Simulation summary

cleavage of the Si–O bond by H3PO4 in water for the Si(OSiH3)2F-OSiH3 cluster model of SiO2, associative attack at 1 molar etchant, with 3 more water molecules included explicitly; ωB97M-V/SMD//B3LYP-D4 (remark: this method missed its lab check; the change with temperature is unreliable); Gibbs energy barrier at 80 °C (largest rise from the reactants or any minimum reached first): 69.8 kJ/mol; log10 of the Eyring rate per bond in s⁻¹ (80 °C, 1 mol/L of etchant): 2.5; Gibbs energy barrier at 160 °C (largest rise from the reactants or any minimum reached first): 88.4 kJ/mol; log10 of the Eyring rate per bond in s⁻¹ (160 °C, 1 mol/L of etchant): 2.3